First-principles data

When the (10-1) surface plane of LiCuZrTe3 in No. 12 is calculated with r2SCAN meta-GGA, the surface energy γ is 0.2 J/m².
We ran r2SCAN meta-GGA on the (20-1) surface plane of Mg4ZnSe5 in No. 4 and found that its surface energy γ is 0.5 J/m².